Calculated properties

bare cobalt(0001), reaction CoCp(CO)2 → Co(CO)2* + C5H5* (CoCp(CO)2 = dicarbonyl(cyclopentadienyl)cobalt) at a full inhibitor layer of (dimethylamino)trimethylsilane (bound by SiMe3(NMe2) → SiC5H14N* + ½ H2; 2.0 per nm²), 1.47 nm² cell, gas at 10 Pa
functional: transition-state theory on r²SCAN+rVV10
remark: not checked against measurements; a higher saddle may lie on the way; no saddle was found; other bonds change too; the inhibitors move aside, over an unknown barrier; the product can fall back, so it assumes a further step that takes 1 s; the products lie above the transition state; with estimated vibrations
log10 of the net rate per site in s⁻¹, ignoring competing reactions (150 °C): -8.8
log10 of the net rate per site in s⁻¹, ignoring competing reactions (250 °C): -7.0
log10 of the net rate per site in s⁻¹, ignoring competing reactions (350 °C): -6.2

bare molybdenum(110), reaction Al(iBu)3 → Al(iBu)2* + iBu* (Al(iBu)3 = triisobutylaluminium) at a full inhibitor layer of butanethiol (bound by BuSH → C4H9S* + ½ H2; 5.9 per nm²), 1.54 nm² cell, gas at 10 Pa
functional: transition-state theory on rev-vdW-DF2//r²SCAN+rVV10
remark: not checked against measurements; a surface atom is drawn up, over an unknown barrier; from a constrained structure, not a true saddle; its electronic state is in doubt; the inhibitors move aside, over an unknown barrier; with estimated vibrations
log10 of the rate constant of the reaction from the adsorbed state in s⁻¹ (250 °C): -68.5

amorphous-like RuO2 layer on Ru(0001) with 3.8 surface OH per nm² (modelling Ru's native oxide), reaction O-H* + Mo(NtBu)2(NMe2)2 → O-Mo(NtBu)(NHtBu)(NMe2)2* (Mo(NtBu)2(NMe2)2 = bis(tert-butylimido)bis(dimethylamido)molybdenum), 1.57 nm² cell
functional: r²SCAN+rVV10
remark: not checked against measurements; one patch of a glass that a learned potential made
reaction energy (from the separated reactants to the adsorbed products): -2.77 eV

bare W(110), reaction Hf(MeCp)2Me2 → Hf(MeCp)Me2* + MeCp* (Hf(MeCp)2Me2 = dimethylbis(methylcyclopentadienyl)hafnium) at a full inhibitor layer of butanethiol (bound by BuSH → C4H9S* + ½ H2; 6.1 per nm²), less one molecule per cell,, 1.48 nm² cell, gas at 10 Pa
functional: transition-state theory on r²SCAN+rVV10
remark: not checked against measurements; from a constrained structure, not a true saddle; the inhibitors move aside, over an unknown barrier; the reference layer relaxed to a lower form; with estimated vibrations
log10 of the prefactor of the reaction from the adsorbed state in s⁻¹ (250 °C): 11.3
log10 of the rate constant of the reaction from the adsorbed state in s⁻¹ (250 °C): -47.3

bare Cu(111), reaction CoCp(CO)2 → Co(C5H5)(CO)* + CO* (CoCp(CO)2 = dicarbonyl(cyclopentadienyl)cobalt) at a full inhibitor layer of acetylacetone (enol) (bound by Hacac → C5H7O2* + ½ H2; 2.7 per nm²), less one molecule per cell,, 1.48 nm² cell, gas at 10 Pa
functional: transition-state theory on r²SCAN+rVV10
remark: not checked against measurements; an unconfirmed saddle; the inhibitors move aside, over an unknown barrier; with estimated vibrations
Arrhenius activation energy of the reaction from the adsorbed state (250 °C): 0.27 eV
log10 of the prefactor of the reaction from the adsorbed state in s⁻¹ (250 °C): 13.1
log10 of the rate constant of the reaction from the adsorbed state in s⁻¹ (250 °C): 10.4
log10 of the reverse rate constant in s⁻¹ (250 °C): 8.4
log10 of the forward rate per site in s⁻¹, ignoring the reverse reaction (250 °C): 4.2

TiN(100) (clean surface), reaction Si2Cl6 → Si(SiCl3)Cl2* + Cl* at a full inhibitor layer of butanethiol (bound by BuSH → C4H9S* + ½ H2; 5.6 per nm²), less one molecule per cell,, 1.78 nm² cell, gas at 10 Pa
functional: transition-state theory on r²SCAN+rVV10
remark: not checked against measurements; from a constrained structure, not a true saddle; the inhibitors move aside, over an unknown barrier; the reference layer relaxed to a lower form; the top may be a constrained point on the way into the layer; with estimated vibrations
Arrhenius activation energy of the reaction from the adsorbed state (400 °C): 1.34 eV
log10 of the prefactor of the reaction from the adsorbed state in s⁻¹ (400 °C): 11.8
log10 of the rate constant of the reaction from the adsorbed state in s⁻¹ (400 °C): 1.7
log10 of the forward rate per site in s⁻¹, ignoring the reverse reaction (400 °C): -8.9

bare Ru(0001), reaction RuO4 → RuO3* + O* at a full inhibitor layer of butyltrihydroxysilane (bound by Si(nBu)(OH)3 → SiC4H11O3* + ½ H2; 5.1 per nm²), less one molecule per cell,, 1.57 nm² cell, gas at 10 Pa
functional: transition-state theory on rev-vdW-DF2//r²SCAN+rVV10
remark: not checked against measurements; from a constrained structure, not a true saddle; the adsorbed precursor is ionized, so this holds only at about one per cell; the reference layer relaxed to a lower form; the top may be a constrained point on the way into the layer; with estimated vibrations
log10 of the rate constant of the reaction from the adsorbed state in s⁻¹ (250 °C): 2.9

amorphous HfO2 with a surface F density of 6.7 nm⁻², HfCl4 adsorbed on a full inhibitor layer of aniline (bound by aniline → aniline*; 3.3 per nm²), less one molecule per cell,, 1.19 nm² cell
functional: transition-state theory on optB88-vdW//r²SCAN+rVV10
remark: not checked against measurements; it binds more strongly between the inhibitors; one patch of a glass that a learned potential made; the slab has a lower form; with estimated vibrations
Arrhenius activation energy of molecular desorption (250 °C): 1.20 eV
log10 of the rate constant of molecular desorption in s⁻¹ (150 °C): 3.7
log10 of the rate constant of molecular desorption in s⁻¹ (250 °C): 6.4
log10 of the rate constant of molecular desorption in s⁻¹ (350 °C): 8.2

a-SiO2 slab with 4.1 surface OH per nm², reaction O-H* + MoO2Cl2 → O-MoO2Cl* + HCl at a full inhibitor layer of benzoic acid (bound by PhCOOH + OH* → C7H5O2* + H2O; 3.4 per nm²), less one molecule per cell,, 1.45 nm² cell, gas at 10 Pa
functional: transition-state theory on optB88-vdW//r²SCAN+rVV10
remark: not checked against measurements; one patch of a glass that a learned potential made; the slab has a lower form; with estimated vibrations
Arrhenius activation energy of the reaction from the adsorbed state (400 °C): 1.11 eV

amorphous Si3N4 with surface densities of 4.3 NH2 and 4.3 NH per nm², reaction Ru(tmm)(CO)3 → Ru(tmm)(CO)2* + CO (Ru(tmm)(CO)3 = tricarbonyl(trimethylenemethane)ruthenium) at a full inhibitor layer of pinacolborane (bound by HBpin + H* → BC6H12O2* + H2; 1.7 per nm²), less one molecule per cell,, 1.16 nm² cell, gas at 10 Pa
functional: transition-state theory on r²SCAN+rVV10
remark: not checked against measurements; an unconfirmed saddle; its edge-sharing tetrahedra may be unusually reactive; one patch of a glass that a learned potential made; the slab has a lower form; with estimated vibrations
Arrhenius activation energy of the reaction from the adsorbed state (250 °C): 1.69 eV
log10 of the prefactor of the reaction from the adsorbed state in s⁻¹ (250 °C): 13.6
log10 of the rate constant of the reaction from the adsorbed state in s⁻¹ (250 °C): -2.6
log10 of the reverse rate constant in s⁻¹ (250 °C): 4.1
log10 of the reaction probability per collision (250 °C): -13.6

bare NiAl(110), inhibitor layer of butanethiol (bound by BuSH → C4H9S* + ½ H2), 0.92 nm² cell, 1.1 molecules per nm²
functional: r²SCAN+rVV10
work function: 3.85 eV

amorphous Al2O3 with 7.2 OH per nm², reaction [C8H18O3P]* + Mo(CO)6 → [C8H18O3P]Mo(CO)5* + CO at a full inhibitor layer of octylphosphonic acid (bound by OctPO3H2 → OctPO3H2*; 4.5 per nm²), less one molecule per cell,, 1.11 nm² cell, gas at 10 Pa
functional: transition-state theory on ωB97M-V//r²SCAN+rVV10
remark: not checked against measurements; one patch of a glass that a learned potential made; the reference layer relaxed to a lower form; the slab has a lower form; with estimated vibrations
log10 of the net rate per site in s⁻¹, ignoring competing reactions (150 °C): -12.5
log10 of the net rate per site in s⁻¹, ignoring competing reactions (250 °C): -10.2
log10 of the net rate per site in s⁻¹, ignoring competing reactions (350 °C): -8.5